First-principles data

Within DFT (r2SCAN), rhombohedral Li2RbAsCl6 (No. 148) is found to have a hole mass (harmonic mean over directions) of 4.087 m_e. Within r²SCAN+rVV10, cubic SiCl4 (silicon(IV) chloride) (No. 217) is found to have a hole mass (harmonic mean over directions) of 1.996 m_e and a median energy of the optical transitions of 10.98 eV. Within HSE06+D3(BJ), monoclinic C26H16Se2 (No. 13) (remark: doubtful) is found to have a hole mass (harmonic mean over directions) of 3.788 m_e. Within rev-vdW-DF2, CaAu2GeS2Se2 (C2) (-2.4% biaxial strain in the (100) plane) is found to have a hole mass (harmonic mean over directions) of 0.577 m_e, an energy relative to the unstrained cell of 3.797 meV/atom and a mean in-plane stress, positive in tension of -0.990 GPa. Within DFT (PBEsol), tetragonal CdBeSi2As4 (No. 82) is found to have a hole mass (harmonic mean over directions) of 0.192 m_e, a shear modulus (Hill average) of 42.48 GPa, a Young's modulus (Hill average) of 106.9 GPa, an elastic constant C11 of 113.6 GPa and an elastic constant C12 of 52.51 GPa. Within mTASK, monoclinic HgCd5S3Te3 (No. 8) is found to have a hole mass (harmonic mean over directions) of 0.341 m_e. Within WC, B4 magnesium selenide (uniaxial [11-20] strain of -2.25%) is found to have a hole mass (harmonic mean over directions) of 0.637 m_e, an energy relative to the unstrained cell of 1.722 meV/atom and a uniaxial stress, positive in tension of -0.938 GPa. Within DFT (r2SCAN), rhombohedral HgNa4P2 (No. 166) (uniaxial [0001] strain of +0.75%) is found to have a hole mass (harmonic mean over directions) of 0.831 m_e, an energy relative to the unstrained cell of 0.204 meV/atom and a uniaxial stress, positive in tension of 0.384 GPa. Within SCAN, Ba2BiTaO6 (C2/m) (remark: doubtful) is found to have a hole mass (harmonic mean over directions) of 0.393 m_e. Within DFT (r2SCAN), rhombohedral Pb4STe3 (No. 166) ((0001) plane strained biaxially by +1.5%) (remark: doubtful) is found to have a hole mass (harmonic mean over directions) of 0.175 m_e. trigonal PtSn3S8 (No. 164) was studied in rev-vdW-DF2, where its hole mass (harmonic mean over directions) equals 2.093 m_e. Within DFT (r2SCAN), Cs2NaInClF5 (I4mm) (remark: doubtful) is found to have a hole mass (harmonic mean over directions) of 1.243 m_e. Within DFT (PBEsol), tetragonal AlNaSe2 (No. 122) (uniaxial [110] strain of +0.8%) is found to have a hole mass (harmonic mean over directions) of 0.550 m_e, an energy relative to the unstrained cell of 0.006 meV/atom and a uniaxial stress, positive in tension of 0.011 GPa. orthorhombic Cu2Rb2STe (No. 38) was studied in DFT (PBEsol) (remark: doubtful), where its hole mass (harmonic mean over directions) equals 0.534 m_e. Within DFT (PBEsol), BaBiCuS2Se (Cmcm) is found to have a hole mass (harmonic mean over directions) of 1.143 m_e. orthorhombic LiSb3O4Br2 (No. 38) ((100) plane strained biaxially by -1%) was studied in DFT (PBEsol), where its hole mass (harmonic mean over directions) equals 0.737 m_e, its energy relative to the unstrained cell equals 1.444 meV/atom and its mean in-plane stress, positive in tension equals -1.379 GPa.